Relaxed structures from a DFT study of these cases:
- a 2-atom Pd cluster on bare TiC(100)
- a single Pd adatom on bare TiC(100)
- a 3-atom Pd cluster on bare TiC(100)
- a 4-atom Pd cluster on bare TiC(100)
- a 5-atom Pd cluster on bare TiC(100)
- a 6-atom Pd cluster on bare TiC(100)

They can include metastable forms and reference structures, such as a clean host or a free molecule. Learned potentials proposed many of the starting structures, and made any amorphous part.

A slab (C52Pd3Ti52, net moment 0.9 μB), relaxed in r2SCAN+rVV10 with the first 52 atoms held:
107
Lattice="11.0156 0 0 0 11.0156 0 0 0 25" pbc="T T F"
C 0 0 2
Ti 2.118 0.424 2
C 4.237 0.847 2
Ti 6.355 1.271 2
C 8.474 1.695 2
Ti 10.592 2.118 2
C 1.695 2.542 2
Ti 3.813 2.966 2
C 5.932 3.389 2
Ti 8.05 3.813 2
C 10.168 4.237 2
Ti 1.271 4.66 2
C 3.389 5.084 2
Ti 5.508 5.508 2
C 7.626 5.932 2
Ti 9.745 6.355 2
C 0.847 6.779 2
Ti 2.966 7.202 2
C 5.084 7.626 2
Ti 7.202 8.05 2
C 9.321 8.474 2
Ti 0.424 8.897 2
C 2.542 9.321 2
Ti 4.66 9.745 2
C 6.779 10.168 2
Ti 8.897 10.592 2
Ti 0 0 4.16
C 2.118 0.424 4.16
Ti 4.237 0.847 4.16
C 6.355 1.271 4.16
Ti 8.474 1.695 4.16
C 10.592 2.118 4.16
Ti 1.695 2.542 4.16
C 3.813 2.966 4.16
Ti 5.932 3.389 4.16
C 8.05 3.813 4.16
Ti 10.168 4.237 4.16
C 1.271 4.66 4.16
Ti 3.389 5.084 4.16
C 5.508 5.508 4.16
Ti 7.626 5.932 4.16
C 9.745 6.355 4.16
Ti 0.847 6.779 4.16
C 2.966 7.202 4.16
Ti 5.084 7.626 4.16
C 7.202 8.05 4.16
Ti 9.321 8.474 4.16
C 0.424 8.897 4.16
Ti 2.542 9.321 4.16
C 4.66 9.745 4.16
Ti 6.779 10.168 4.16
C 8.897 10.592 4.16
C 0.002 -0.001 6.317
Ti 2.12 0.423 6.294
C 4.23 0.845 6.319
Ti 6.356 1.273 6.33
C 8.482 1.691 6.322
Ti 10.592 2.116 6.299
C 1.695 2.542 6.317
Ti 3.813 2.968 6.298
C 5.923 3.394 6.322
Ti 8.049 3.811 6.33
C 10.175 4.239 6.319
Ti 1.269 4.661 6.294
C 3.388 5.085 6.317
Ti 5.506 5.507 6.298
C 7.624 5.939 6.32
Ti 9.746 6.358 6.294
C 0.847 6.78 6.315
Ti 2.964 7.203 6.293
C 5.082 7.626 6.317
Ti 7.202 8.05 6.296
C 9.323 8.474 6.317
Ti 0.425 8.897 6.293
C 2.542 9.319 6.315
Ti 4.659 9.742 6.294
C 6.78 10.161 6.32
Ti 8.899 10.593 6.299
Ti 4.21 0.832 8.407
C 6.333 1.236 8.421
Ti 8.513 1.67 8.442
Ti 1.695 2.542 8.397
Ti 5.892 3.414 8.442
C 8.071 3.848 8.421
Ti 10.195 4.252 8.407
Ti 3.378 5.092 8.395
Ti 7.628 5.961 8.407
Ti 0.849 6.785 8.395
Ti 5.073 7.623 8.397
Ti 9.332 8.477 8.397
Ti 2.541 9.314 8.395
Ti 6.777 10.138 8.407
Ti 0.012 11.008 8.395
C 2.118 0.419 8.494
C 10.604 2.111 8.498
C 3.801 2.973 8.498
C 1.271 4.665 8.494
C 5.494 5.513 8.497
C 9.754 6.37 8.505
C 2.962 7.203 8.497
C 7.202 8.05 8.494
C 0.428 8.897 8.497
C 4.651 9.73 8.505
C 8.911 10.587 8.498
Pd 6.44 1.398 10.377
Pd 7.968 3.686 10.377
Pd 7.229 2.525 12.54

A slab (C52Pd3Ti52), relaxed in RPBE with the first 52 atoms held:
107
Lattice="11.0156 0 0 0 11.0156 0 0 0 25" pbc="T T F"
C 0 0 2
Ti 2.118 0.424 2
C 4.237 0.847 2
Ti 6.355 1.271 2
C 8.474 1.695 2
Ti 10.592 2.118 2
C 1.695 2.542 2
Ti 3.813 2.966 2
C 5.932 3.389 2
Ti 8.05 3.813 2
C 10.168 4.237 2
Ti 1.271 4.66 2
C 3.389 5.084 2
Ti 5.508 5.508 2
C 7.626 5.932 2
Ti 9.745 6.355 2
C 0.847 6.779 2
Ti 2.966 7.202 2
C 5.084 7.626 2
Ti 7.202 8.05 2
C 9.321 8.474 2
Ti 0.424 8.897 2
C 2.542 9.321 2
Ti 4.66 9.745 2
C 6.779 10.168 2
Ti 8.897 10.592 2
Ti 0 0 4.16
C 2.118 0.424 4.16
Ti 4.237 0.847 4.16
C 6.355 1.271 4.16
Ti 8.474 1.695 4.16
C 10.592 2.118 4.16
Ti 1.695 2.542 4.16
C 3.813 2.966 4.16
Ti 5.932 3.389 4.16
C 8.05 3.813 4.16
Ti 10.168 4.237 4.16
C 1.271 4.66 4.16
Ti 3.389 5.084 4.16
C 5.508 5.508 4.16
Ti 7.626 5.932 4.16
C 9.745 6.355 4.16
Ti 0.847 6.779 4.16
C 2.966 7.202 4.16
Ti 5.084 7.626 4.16
C 7.202 8.05 4.16
Ti 9.321 8.474 4.16
C 0.424 8.897 4.16
Ti 2.542 9.321 4.16
C 4.66 9.745 4.16
Ti 6.779 10.168 4.16
C 8.897 10.592 4.16
C 0.002 -0.001 6.341
Ti 2.116 0.424 6.315
Ti 6.355 1.271 6.347
Ti 10.595 2.118 6.315
C 1.693 2.543 6.341
Ti 3.808 2.97 6.316
Ti 8.05 3.812 6.347
C 10.17 4.238 6.349
Ti 1.27 4.663 6.314
C 3.385 5.086 6.342
Ti 5.506 5.51 6.316
Ti 9.747 6.354 6.316
C 0.847 6.779 6.342
Ti 2.963 7.204 6.316
Ti 7.205 8.048 6.316
C 9.325 8.472 6.342
Ti 0.424 8.895 6.314
C 2.54 9.32 6.349
Ti 4.66 9.746 6.347
Ti 8.902 10.588 6.316
C 4.233 0.849 6.354
C 8.477 1.693 6.354
C 5.928 3.392 6.355
C 7.627 5.933 6.35
C 5.083 7.624 6.351
C 6.782 10.166 6.355
Ti 1.687 2.547 8.441
Ti 3.373 5.091 8.442
Ti 0.847 6.779 8.445
Ti 9.337 8.467 8.442
Ti 0.008 11.01 8.441
Ti 4.186 0.871 8.469
C 6.355 1.271 8.546
Ti 8.524 1.671 8.469
Ti 5.889 3.424 8.47
C 8.062 3.83 8.546
Ti 10.2 4.248 8.454
Ti 7.631 5.96 8.453
Ti 5.079 7.597 8.453
Ti 2.51 9.31 8.454
C 4.649 9.728 8.546
Ti 6.821 10.134 8.47
C 2.108 0.428 8.57
C 10.602 2.114 8.57
C 3.796 2.976 8.566
C 1.269 4.662 8.57
C 5.495 5.514 8.569
C 9.753 6.362 8.581
C 2.958 7.196 8.581
C 7.215 8.043 8.569
C 0.426 8.895 8.57
C 8.915 10.582 8.566
Pd 6.355 1.271 10.531
Pd 7.911 3.615 10.526
Pd 4.801 9.943 10.526

A slab (C52Pd3Ti52), relaxed in PBEsol with the first 52 atoms held:
107
Lattice="11.0156 0 0 0 11.0156 0 0 0 25" pbc="T T F"
C 0 0 2
Ti 2.118 0.424 2
C 4.237 0.847 2
Ti 6.355 1.271 2
C 8.474 1.695 2
Ti 10.592 2.118 2
C 1.695 2.542 2
Ti 3.813 2.966 2
C 5.932 3.389 2
Ti 8.05 3.813 2
C 10.168 4.237 2
Ti 1.271 4.66 2
C 3.389 5.084 2
Ti 5.508 5.508 2
C 7.626 5.932 2
Ti 9.745 6.355 2
C 0.847 6.779 2
Ti 2.966 7.202 2
C 5.084 7.626 2
Ti 7.202 8.05 2
C 9.321 8.474 2
Ti 0.424 8.897 2
C 2.542 9.321 2
Ti 4.66 9.745 2
C 6.779 10.168 2
Ti 8.897 10.592 2
Ti 0 0 4.16
C 2.118 0.424 4.16
Ti 4.237 0.847 4.16
C 6.355 1.271 4.16
Ti 8.474 1.695 4.16
C 10.592 2.118 4.16
Ti 1.695 2.542 4.16
C 3.813 2.966 4.16
Ti 5.932 3.389 4.16
C 8.05 3.813 4.16
Ti 10.168 4.237 4.16
C 1.271 4.66 4.16
Ti 3.389 5.084 4.16
C 5.508 5.508 4.16
Ti 7.626 5.932 4.16
C 9.745 6.355 4.16
Ti 0.847 6.779 4.16
C 2.966 7.202 4.16
Ti 5.084 7.626 4.16
C 7.202 8.05 4.16
Ti 9.321 8.474 4.16
C 0.424 8.897 4.16
Ti 2.542 9.321 4.16
C 4.66 9.745 4.16
Ti 6.779 10.168 4.16
C 8.897 10.592 4.16
Ti 2.115 0.425 6.268
C 4.231 0.85 6.298
Ti 6.355 1.271 6.298
C 8.479 1.692 6.298
Ti 10.596 2.117 6.267
C 1.692 2.543 6.289
Ti 3.807 2.971 6.267
C 5.926 3.393 6.299
Ti 8.05 3.812 6.298
C 10.171 4.238 6.296
Ti 1.27 4.663 6.267
C 3.385 5.087 6.29
Ti 5.505 5.511 6.268
C 7.627 5.934 6.298
Ti 9.748 6.354 6.269
C 0.847 6.779 6.29
Ti 2.963 7.203 6.269
C 5.084 7.623 6.298
Ti 7.205 8.047 6.268
C 9.325 8.471 6.29
Ti 0.425 8.895 6.267
C 2.539 9.319 6.296
Ti 4.66 9.746 6.298
C 6.785 10.164 6.299
Ti 8.903 10.587 6.267
C 0.003 11.014 6.289
Ti 1.686 2.548 8.347
Ti 3.373 5.092 8.348
Ti 0.847 6.779 8.349
Ti 9.338 8.466 8.348
Ti 0.009 11.01 8.347
Ti 4.181 0.874 8.37
C 6.355 1.271 8.421
Ti 8.529 1.668 8.37
Ti 5.884 3.427 8.371
C 8.065 3.835 8.427
Ti 10.2 4.249 8.357
Ti 7.631 5.96 8.358
Ti 5.079 7.597 8.358
Ti 2.511 9.309 8.357
C 4.645 9.723 8.427
Ti 6.826 10.13 8.371
C 2.109 0.428 8.461
C 10.602 2.114 8.461
C 3.794 2.977 8.456
C 1.268 4.663 8.46
C 5.495 5.514 8.46
C 9.753 6.362 8.47
C 2.958 7.196 8.47
C 7.215 8.043 8.46
C 0.427 8.895 8.46
C 8.916 10.581 8.456
Pd 7.858 3.534 10.341
Pd 4.852 10.024 10.341
Pd 6.355 1.271 10.353

A slab (C52Pd3Ti52, net moment 0.7 μB), relaxed in RPBE with the first 52 atoms held:
107
Lattice="11.0156 0 0 0 11.0156 0 0 0 25" pbc="T T F"
C 0 0 2
Ti 2.118 0.424 2
C 4.237 0.847 2
Ti 6.355 1.271 2
C 8.474 1.695 2
Ti 10.592 2.118 2
C 1.695 2.542 2
Ti 3.813 2.966 2
C 5.932 3.389 2
Ti 8.05 3.813 2
C 10.168 4.237 2
Ti 1.271 4.66 2
C 3.389 5.084 2
Ti 5.508 5.508 2
C 7.626 5.932 2
Ti 9.745 6.355 2
C 0.847 6.779 2
Ti 2.966 7.202 2
C 5.084 7.626 2
Ti 7.202 8.05 2
C 9.321 8.474 2
Ti 0.424 8.897 2
C 2.542 9.321 2
Ti 4.66 9.745 2
C 6.779 10.168 2
Ti 8.897 10.592 2
Ti 0 0 4.16
C 2.118 0.424 4.16
Ti 4.237 0.847 4.16
C 6.355 1.271 4.16
Ti 8.474 1.695 4.16
C 10.592 2.118 4.16
Ti 1.695 2.542 4.16
C 3.813 2.966 4.16
Ti 5.932 3.389 4.16
C 8.05 3.813 4.16
Ti 10.168 4.237 4.16
C 1.271 4.66 4.16
Ti 3.389 5.084 4.16
C 5.508 5.508 4.16
Ti 7.626 5.932 4.16
C 9.745 6.355 4.16
Ti 0.847 6.779 4.16
C 2.966 7.202 4.16
Ti 5.084 7.626 4.16
C 7.202 8.05 4.16
Ti 9.321 8.474 4.16
C 0.424 8.897 4.16
Ti 2.542 9.321 4.16
C 4.66 9.745 4.16
Ti 6.779 10.168 4.16
C 8.897 10.592 4.16
C 0.001 -0.001 6.344
Ti 2.12 0.423 6.319
C 4.232 0.846 6.348
Ti 10.592 2.116 6.324
C 1.695 2.542 6.345
Ti 3.813 2.968 6.324
C 10.173 4.239 6.348
Ti 1.269 4.661 6.319
C 3.388 5.085 6.344
Ti 5.506 5.507 6.324
C 7.624 5.937 6.349
Ti 9.746 6.357 6.319
C 0.847 6.78 6.343
Ti 2.964 7.204 6.317
C 5.082 7.626 6.344
Ti 7.202 8.05 6.321
C 9.323 8.474 6.344
Ti 0.425 8.896 6.317
C 2.542 9.32 6.343
Ti 4.659 9.742 6.319
C 6.78 10.163 6.35
Ti 8.899 10.592 6.324
Ti 6.357 1.274 6.36
C 8.479 1.692 6.356
C 5.926 3.392 6.356
Ti 8.048 3.81 6.36
Ti 1.695 2.542 8.449
Ti 3.378 5.092 8.447
Ti 0.85 6.785 8.448
Ti 5.073 7.624 8.449
Ti 9.332 8.476 8.449
Ti 2.54 9.315 8.448
Ti 0.011 11.007 8.447
Ti 4.207 0.834 8.46
C 6.334 1.24 8.51
Ti 8.513 1.67 8.503
Ti 5.893 3.414 8.502
C 8.069 3.845 8.51
Ti 10.198 4.251 8.46
Ti 7.627 5.963 8.46
Ti 6.777 10.137 8.461
C 2.117 0.418 8.566
C 10.605 2.112 8.569
C 3.8 2.972 8.569
C 1.272 4.666 8.566
C 5.494 5.515 8.569
C 9.754 6.369 8.579
C 2.961 7.203 8.57
C 7.202 8.05 8.565
C 0.428 8.897 8.57
C 4.651 9.731 8.579
C 8.911 10.585 8.569
Pd 6.429 1.369 10.499
Pd 7.988 3.708 10.499
Pd 7.282 2.489 12.705

A slab (C52Pd3Ti52, net moment 0.3 μB), relaxed in PBEsol with the first 52 atoms held:
107
Lattice="11.0156 0 0 0 11.0156 0 0 0 25" pbc="T T F"
C 0 0 2
Ti 2.118 0.424 2
C 4.237 0.847 2
Ti 6.355 1.271 2
C 8.474 1.695 2
Ti 10.592 2.118 2
C 1.695 2.542 2
Ti 3.813 2.966 2
C 5.932 3.389 2
Ti 8.05 3.813 2
C 10.168 4.237 2
Ti 1.271 4.66 2
C 3.389 5.084 2
Ti 5.508 5.508 2
C 7.626 5.932 2
Ti 9.745 6.355 2
C 0.847 6.779 2
Ti 2.966 7.202 2
C 5.084 7.626 2
Ti 7.202 8.05 2
C 9.321 8.474 2
Ti 0.424 8.897 2
C 2.542 9.321 2
Ti 4.66 9.745 2
C 6.779 10.168 2
Ti 8.897 10.592 2
Ti 0 0 4.16
C 2.118 0.424 4.16
Ti 4.237 0.847 4.16
C 6.355 1.271 4.16
Ti 8.474 1.695 4.16
C 10.592 2.118 4.16
Ti 1.695 2.542 4.16
C 3.813 2.966 4.16
Ti 5.932 3.389 4.16
C 8.05 3.813 4.16
Ti 10.168 4.237 4.16
C 1.271 4.66 4.16
Ti 3.389 5.084 4.16
C 5.508 5.508 4.16
Ti 7.626 5.932 4.16
C 9.745 6.355 4.16
Ti 0.847 6.779 4.16
C 2.966 7.202 4.16
Ti 5.084 7.626 4.16
C 7.202 8.05 4.16
Ti 9.321 8.474 4.16
C 0.424 8.897 4.16
Ti 2.542 9.321 4.16
C 4.66 9.745 4.16
Ti 6.779 10.168 4.16
C 8.897 10.592 4.16
C 0.002 -0.001 6.291
Ti 2.12 0.423 6.271
C 4.23 0.845 6.294
Ti 6.357 1.273 6.304
C 8.481 1.691 6.3
Ti 10.592 2.116 6.276
C 1.695 2.542 6.292
Ti 3.813 2.968 6.276
C 5.924 3.393 6.3
Ti 8.049 3.811 6.304
C 10.175 4.239 6.294
Ti 1.269 4.661 6.271
C 3.388 5.085 6.291
Ti 5.506 5.507 6.276
C 7.624 5.939 6.295
Ti 9.747 6.358 6.272
C 0.847 6.78 6.29
Ti 2.964 7.203 6.27
C 5.082 7.626 6.291
Ti 7.202 8.05 6.272
C 9.323 8.474 6.291
Ti 0.425 8.896 6.27
C 2.542 9.319 6.29
Ti 4.658 9.742 6.272
C 6.781 10.161 6.295
Ti 8.899 10.593 6.276
Ti 4.207 0.833 8.364
C 6.33 1.232 8.387
Ti 8.514 1.669 8.404
Ti 1.695 2.542 8.353
Ti 5.891 3.416 8.403
C 8.074 3.853 8.387
Ti 10.198 4.251 8.364
Ti 3.377 5.092 8.351
Ti 7.628 5.963 8.364
Ti 0.85 6.785 8.351
Ti 5.073 7.623 8.353
Ti 9.332 8.477 8.353
Ti 2.54 9.315 8.351
Ti 6.777 10.137 8.365
Ti 0.012 11.007 8.351
C 2.117 0.418 8.457
C 10.605 2.111 8.459
C 3.8 2.973 8.459
C 1.272 4.666 8.457
C 5.493 5.515 8.459
C 9.755 6.37 8.467
C 2.961 7.203 8.46
C 7.202 8.05 8.457
C 0.428 8.897 8.46
C 4.65 9.73 8.468
C 8.912 10.585 8.458
Pd 6.441 1.4 10.32
Pd 7.966 3.683 10.32
Pd 7.212 2.535 12.43

A slab (C52Pd4Ti52), relaxed in r2SCAN+rVV10 with the first 52 atoms held:
108
Lattice="11.0156 0 0 0 11.0156 0 0 0 25" pbc="T T F"
C 0 0 2
Ti 2.118 0.424 2
C 4.237 0.847 2
Ti 6.355 1.271 2
C 8.474 1.695 2
Ti 10.592 2.118 2
C 1.695 2.542 2
Ti 3.813 2.966 2
C 5.932 3.389 2
Ti 8.05 3.813 2
C 10.168 4.237 2
Ti 1.271 4.66 2
C 3.389 5.084 2
Ti 5.508 5.508 2
C 7.626 5.932 2
Ti 9.745 6.355 2
C 0.847 6.779 2
Ti 2.966 7.202 2
C 5.084 7.626 2
Ti 7.202 8.05 2
C 9.321 8.474 2
Ti 0.424 8.897 2
C 2.542 9.321 2
Ti 4.66 9.745 2
C 6.779 10.168 2
Ti 8.897 10.592 2
Ti 0 0 4.16
C 2.118 0.424 4.16
Ti 4.237 0.847 4.16
C 6.355 1.271 4.16
Ti 8.474 1.695 4.16
C 10.592 2.118 4.16
Ti 1.695 2.542 4.16
C 3.813 2.966 4.16
Ti 5.932 3.389 4.16
C 8.05 3.813 4.16
Ti 10.168 4.237 4.16
C 1.271 4.66 4.16
Ti 3.389 5.084 4.16
C 5.508 5.508 4.16
Ti 7.626 5.932 4.16
C 9.745 6.355 4.16
Ti 0.847 6.779 4.16
C 2.966 7.202 4.16
Ti 5.084 7.626 4.16
C 7.202 8.05 4.16
Ti 9.321 8.474 4.16
C 0.424 8.897 4.16
Ti 2.542 9.321 4.16
C 4.66 9.745 4.16
Ti 6.779 10.168 4.16
C 8.897 10.592 4.16
Ti 2.119 0.419 6.312
C 4.244 0.843 6.322
Ti 6.358 1.268 6.288
C 8.47 1.693 6.32
Ti 10.587 2.118 6.312
C 1.695 2.542 6.317
Ti 3.818 2.966 6.312
C 5.935 3.391 6.32
Ti 8.047 3.816 6.288
C 10.162 4.241 6.322
Ti 1.27 4.666 6.312
C 3.393 5.091 6.322
Ti 5.511 5.512 6.287
C 7.624 5.934 6.314
Ti 9.741 6.359 6.287
C 0.845 6.782 6.321
Ti 2.968 7.205 6.288
C 5.087 7.628 6.314
Ti 7.202 8.05 6.286
C 9.318 8.471 6.314
Ti 0.421 8.895 6.288
C 2.544 9.318 6.321
Ti 4.664 9.741 6.287
C 6.781 10.166 6.314
Ti 8.894 10.588 6.287
C 11.012 11.009 6.322
Ti 4.289 0.811 8.407
Ti 8.444 1.683 8.4
Ti 1.695 2.542 8.411
Ti 5.961 3.401 8.4
Ti 10.116 4.273 8.407
Ti 3.425 5.137 8.407
Ti 7.618 5.945 8.391
Ti 0.836 6.808 8.4
Ti 5.097 7.635 8.391
Ti 9.308 8.465 8.391
Ti 2.554 9.292 8.4
Ti 6.787 10.155 8.391
Ti 10.98 10.963 8.407
C 2.125 0.4 8.46
C 6.366 1.263 8.502
C 10.569 2.112 8.458
C 3.836 2.972 8.458
C 8.039 3.821 8.502
C 1.264 4.684 8.46
C 5.512 5.523 8.504
C 9.73 6.359 8.504
C 2.974 7.213 8.502
C 7.202 8.05 8.498
C 0.415 8.886 8.502
C 4.675 9.74 8.504
C 8.893 10.577 8.504
Pd 2.075 0.623 10.419
Pd 10.766 2.157 10.419
Pd 3.639 2.927 10.419
Pd 1.315 4.461 10.419

A slab (C52Pd4Ti52), relaxed in r2SCAN+rVV10 with the first 52 atoms held:
108
Lattice="11.0156 0 0 0 11.0156 0 0 0 25" pbc="T T F"
C 0 0 2
Ti 2.118 0.424 2
C 4.237 0.847 2
Ti 6.355 1.271 2
C 8.474 1.695 2
Ti 10.592 2.118 2
C 1.695 2.542 2
Ti 3.813 2.966 2
C 5.932 3.389 2
Ti 8.05 3.813 2
C 10.168 4.237 2
Ti 1.271 4.66 2
C 3.389 5.084 2
Ti 5.508 5.508 2
C 7.626 5.932 2
Ti 9.745 6.355 2
C 0.847 6.779 2
Ti 2.966 7.202 2
C 5.084 7.626 2
Ti 7.202 8.05 2
C 9.321 8.474 2
Ti 0.424 8.897 2
C 2.542 9.321 2
Ti 4.66 9.745 2
C 6.779 10.168 2
Ti 8.897 10.592 2
Ti 0 0 4.16
C 2.118 0.424 4.16
Ti 4.237 0.847 4.16
C 6.355 1.271 4.16
Ti 8.474 1.695 4.16
C 10.592 2.118 4.16
Ti 1.695 2.542 4.16
C 3.813 2.966 4.16
Ti 5.932 3.389 4.16
C 8.05 3.813 4.16
Ti 10.168 4.237 4.16
C 1.271 4.66 4.16
Ti 3.389 5.084 4.16
C 5.508 5.508 4.16
Ti 7.626 5.932 4.16
C 9.745 6.355 4.16
Ti 0.847 6.779 4.16
C 2.966 7.202 4.16
Ti 5.084 7.626 4.16
C 7.202 8.05 4.16
Ti 9.321 8.474 4.16
C 0.424 8.897 4.16
Ti 2.542 9.321 4.16
C 4.66 9.745 4.16
Ti 6.779 10.168 4.16
C 8.897 10.592 4.16
Ti 2.121 0.425 6.291
C 4.238 0.846 6.313
Ti 6.355 1.268 6.292
C 8.472 1.687 6.318
Ti 10.593 2.119 6.299
C 1.7 2.536 6.318
Ti 3.817 2.964 6.295
C 5.927 3.386 6.32
Ti 8.051 3.812 6.327
C 10.17 4.23 6.316
Ti 1.27 4.66 6.327
C 3.395 5.086 6.321
Ti 5.506 5.51 6.297
C 7.617 5.935 6.323
Ti 9.745 6.352 6.33
C 0.853 6.786 6.322
Ti 2.964 7.205 6.295
C 5.082 7.628 6.315
Ti 7.199 8.05 6.293
C 9.318 8.482 6.316
Ti 0.426 8.9 6.294
C 2.543 9.323 6.314
Ti 4.66 9.746 6.29
C 6.776 10.168 6.314
Ti 8.896 10.59 6.292
C 0.002 11.014 6.313
Ti 0.006 0.001 8.392
Ti 4.243 0.84 8.393
Ti 8.468 1.657 8.408
Ti 1.717 2.509 8.41
Ti 5.911 3.373 8.408
C 8.02 3.788 8.439
Ti 10.178 4.192 8.445
C 1.308 4.653 8.438
Ti 3.412 5.088 8.407
Ti 7.583 5.962 8.429
C 9.731 6.408 8.426
Ti 0.874 6.824 8.428
Ti 5.073 7.639 8.394
Ti 9.313 8.508 8.399
Ti 2.549 9.332 8.394
Ti 6.767 10.166 8.395
C 2.124 0.423 8.494
C 6.348 1.256 8.503
C 10.599 2.095 8.48
C 3.824 2.954 8.501
C 5.497 5.517 8.498
C 2.97 7.22 8.497
C 7.185 8.06 8.5
C 0.435 8.913 8.499
C 4.658 9.747 8.496
C 8.892 10.594 8.491
Pd 8.302 3.9 10.393
Pd 1.003 4.644 10.393
Pd 9.768 6.235 10.384
Pd 10.146 4.344 12.136

A slab (C52Pd4Ti52), relaxed in RPBE with the first 52 atoms held:
108
Lattice="11.0156 0 0 0 11.0156 0 0 0 25" pbc="T T F"
C 0 0 2
Ti 2.118 0.424 2
C 4.237 0.847 2
Ti 6.355 1.271 2
C 8.474 1.695 2
Ti 10.592 2.118 2
C 1.695 2.542 2
Ti 3.813 2.966 2
C 5.932 3.389 2
Ti 8.05 3.813 2
C 10.168 4.237 2
Ti 1.271 4.66 2
C 3.389 5.084 2
Ti 5.508 5.508 2
C 7.626 5.932 2
Ti 9.745 6.355 2
C 0.847 6.779 2
Ti 2.966 7.202 2
C 5.084 7.626 2
Ti 7.202 8.05 2
C 9.321 8.474 2
Ti 0.424 8.897 2
C 2.542 9.321 2
Ti 4.66 9.745 2
C 6.779 10.168 2
Ti 8.897 10.592 2
Ti 0 0 4.16
C 2.118 0.424 4.16
Ti 4.237 0.847 4.16
C 6.355 1.271 4.16
Ti 8.474 1.695 4.16
C 10.592 2.118 4.16
Ti 1.695 2.542 4.16
C 3.813 2.966 4.16
Ti 5.932 3.389 4.16
C 8.05 3.813 4.16
Ti 10.168 4.237 4.16
C 1.271 4.66 4.16
Ti 3.389 5.084 4.16
C 5.508 5.508 4.16
Ti 7.626 5.932 4.16
C 9.745 6.355 4.16
Ti 0.847 6.779 4.16
C 2.966 7.202 4.16
Ti 5.084 7.626 4.16
C 7.202 8.05 4.16
Ti 9.321 8.474 4.16
C 0.424 8.897 4.16
Ti 2.542 9.321 4.16
C 4.66 9.745 4.16
Ti 6.779 10.168 4.16
C 8.897 10.592 4.16
Ti 2.119 0.42 6.342
Ti 6.357 1.268 6.313
C 8.471 1.693 6.347
Ti 10.588 2.118 6.342
Ti 3.817 2.966 6.342
C 5.934 3.391 6.347
Ti 8.048 3.816 6.313
Ti 1.271 4.664 6.342
Ti 5.511 5.511 6.312
C 7.624 5.934 6.339
Ti 9.741 6.359 6.312
C 0.845 6.782 6.348
Ti 2.968 7.205 6.313
C 5.086 7.628 6.339
Ti 7.202 8.05 6.311
C 9.319 8.471 6.339
Ti 0.421 8.895 6.313
C 2.544 9.318 6.348
Ti 4.664 9.741 6.312
C 6.781 10.166 6.339
Ti 8.894 10.588 6.312
C 4.242 0.844 6.352
C 1.695 2.542 6.357
C 10.163 4.24 6.352
C 3.392 5.09 6.352
C 11.013 11.01 6.352
Ti 7.618 5.945 8.441
Ti 5.097 7.634 8.441
Ti 9.308 8.466 8.441
Ti 6.787 10.155 8.441
C 2.125 0.399 8.54
Ti 4.29 0.81 8.462
Ti 8.443 1.683 8.451
C 10.567 2.112 8.539
Ti 1.695 2.542 8.489
C 3.838 2.972 8.539
Ti 5.962 3.401 8.451
Ti 10.116 4.274 8.462
C 1.264 4.686 8.54
Ti 3.426 5.137 8.462
Ti 0.836 6.809 8.451
Ti 2.554 9.291 8.451
Ti 10.979 10.963 8.462
C 6.367 1.262 8.57
C 8.039 3.822 8.57
C 5.514 5.523 8.573
C 9.729 6.361 8.573
C 2.975 7.214 8.571
C 7.202 8.05 8.569
C 0.415 8.886 8.57
C 4.676 9.739 8.573
C 8.891 10.577 8.573
Pd 2.087 0.574 10.534
Pd 10.721 2.146 10.533
Pd 3.684 2.938 10.533
Pd 1.303 4.51 10.534
